Calculations on the N_O–Al_Hf complex in HfO2 (hafnium oxide) (Pca21) (charge +3, spin 1/2, on the O site with 3 Hf at a mean 2.10 Å, about C1 symmetry, nucleus: O with 1 N at 1.32 Å and 2 Hf at 2.16 to 2.52 Å, 1.32 Å from the atom with the most spin) with r2SCAN on HSE06 geometries (remark: the electron may be partly the host's own; in a test radical the isotropic part was over 25% off the all-electron value) yield an isotropic part of the ¹⁷O hyperfine tensor of -33.4 MHz and a ¹⁷O dipolar hyperfine coupling T (A∥ = a_iso + 2T) of -40.6 MHz.
With DD-PBE0 on HSE06 geometries, we obtain for the V_Mg–Na_Mg complex in MgO (magnesium oxide) (Fm-3m) (charge +1, spin 2, about C2v symmetry, nucleus: O with 6 Mg at 2.06 to 2.14 Å, 5.83 Å from the atom with the most spin, mean of 2 alike) an isotropic part of the ¹⁷O hyperfine tensor of -0.63 MHz, a ¹⁷O dipolar hyperfine coupling T (A∥ = a_iso + 2T) of -1.29 MHz, a ¹⁷O quadrupolar coupling constant CQ of -0.70 MHz and a spin density integrated over the atom's Voronoi cell of 0.027 electrons.
Calculations on C on O's site next to Mg on Hf's site in HfZrO4 (Pc) (polar orthorhombic phase, Hf and Zr in alternate (001) planes, charge +1, spin 1/2, on the O site with 2 Hf and 1 Zr at a mean 2.11 Å, about C1 symmetry, nucleus: O with 1 C at 1.41 Å, 2 Zr at 2.17 to 2.34 Å and 1 Mg at 2.31 Å, 1.41 Å from the atom with the most spin) with DD-PBE0 on HSE06 geometries (remark: this charge is never the stable one) yield an isotropic part of the ¹⁷O hyperfine tensor of -10.6 MHz, a ¹⁷O dipolar hyperfine coupling T (A∥ = a_iso + 2T) of -13.8 MHz, a ¹⁷O quadrupolar coupling constant CQ of -7.59 MHz and a spin density integrated over the atom's Voronoi cell of 0.080 electrons.
With PBEsol on HSE06 geometries, we obtain for the Ti_Zr–C_O complex in monoclinic zirconia (P21/c) (charge -1, spin 1/2, on the O site with 4 Zr at a mean 2.21 Å, about C1 symmetry, nucleus: O with 3 Zr at 2.05 to 2.17 Å, 2.98 Å from the atom with the most spin) (remark: this charge is never the stable one) an isotropic part of the ¹⁷O hyperfine tensor of -5.30 MHz, a ¹⁷O dipolar hyperfine coupling T (A∥ = a_iso + 2T) of -3.55 MHz, a ¹⁷O quadrupolar coupling constant CQ of -0.57 MHz and a spin density integrated over the atom's Voronoi cell of 0.026 electrons.